Computed values

Sn7S2Se2Te3 (C2/m) was studied in MS-B86bl, where its cell volume per atom equals 28.6 Å3/atom.
Within PBEsol, AgAu3 (I4/mmm, no. 139) is found to have a cell volume per atom of 16.9 Å3/atom.